{"formula": "Tl3CuCd2F9", "sg": "C2/m", "xc": "r²SCAN+U", "mean atomic volume [Å³/atom]": 16}
{"formula": "Y2PdAg", "sg": "#123", "xc": "r2SCAN", "ΔH_f [eV per atom]": -0.6}
{"formula": "Ca3InN3", "sg": "#176", "xc": "r2SCAN", "valence-band separation E_v1 − E_v2 [eV]": 0.06}
{"formula": "ZnInGaSe2S2", "sg": "C2", "xc": "r2SCAN", "mean Bader basin volume V_Bader of Zn [Å^3]": 14.2, "mean Bader basin volume V_Bader of In [Å^3]": 19.8, "mean Bader basin volume V_Bader of Ga [Å^3]": 13.5, "mean Bader basin volume V_Bader of Se [Å^3]": 32.4, "mean Bader basin volume V_Bader of S [Å^3]": 29.3}
{"formula": "SrHgO2", "sg": "R-3m", "xc": "r²SCAN shifted to the HSE06 gap", "ordinary refractive index at 589 nm": 1.84, "refractive index for 589 nm light polarised parallel to the c-axis": 2.20}
{"formula": "NaYSn2Cl8", "sg": "P2/m", "xc": "r²SCAN+rVV10", "m* of holes at 20° from the normal to (001) [mₑ]": 0.70, "hole effective mass at 20° from the a axis [mₑ]": 2.5, "effective hole mass parallel to b [mₑ]": 37}
{"formula": "Ba2Fe4CP3", "sg": "#38", "xc": "r2SCAN", "logarithmic derivative of the magnetic moment with respect to volume": 1.85, "bulk modulus B [GPa]": 67.2}
{"formula": "MgIr4Sn6", "sg": "#121", "xc": "r2SCAN", "CIELAB lightness L*": 71, "a* value": 0.00, "CIELAB yellow-blue coordinate b*": -4, "chroma C*": 4}